Simulation summary

crystal & space group & theory & compression modulus [GPa] \\
\hline
EuGaSn & P63/mmc & r²SCAN & 46 \\
CuGa₂Sc₈ & C2/m & r²SCAN & 68 \\